B2 Co3 Zr1 (#191), substitutional C impurity at the B site, 1/12 substitution by DFT (r2SCAN) => lattice constant a 4.829 Å, cell parameter along the c axis 3.002 Å, avg. dopant–NN distance (6 neighbors) 1.981 Å, change in average atomic volume -0.400 %
ScZrPd6 (P4/mmm) by DFT-PBEsol (remark: doubtful: the average over energy may be far from the value at the Fermi level itself, and can even change the other way) => DOS within ~0.4 eV of EF 0.369 states/eV per atom
TaV5W4 (P4/mmm), (101) surface, 9.0 Å film by DFT-PBEsol => specific surface energy 3.5 J/m^2
Y3ScIn4 (P4/mmm), (110) surface, 7.7 Å film by DFT-PBEsol => calculated band-gap energy 0.0 eV